Computed values

MoS2, Vac_Mo^{×} in a sheet, biaxial strain ε_∥ = -2.4%, cell size 36 atoms; HSE06; electron affinity 5.35 eV